Compound, Space group, Case, Functional, Remark, Calculated largest gap near E_F [eV], Calculated E_LUMO − E_HOMO [eV], lab value
Ba3InSe4Br, Fmmm, -, DD-r²SCANH, -, 3.839, 3.839, -
RbKAuP, Amm2, "neutral Au vacancy, 32-atom cell", PBE0, doubtful, 1.205, 1.205, -
Rb2MoOBr5, I4mm, -, r2SCAN, -, 1.357, 1.357, -
orthorhombic Tl2Au4S3, Pmmn, "substitutional cadmium impurity at the gold site (site 2 of 2), on 1 of 16 sublattice sites", HSE06, -, 1.569, 0.000, undoped Tl2Au4S3 (phase not stated): band gap 1.63 eV (direct)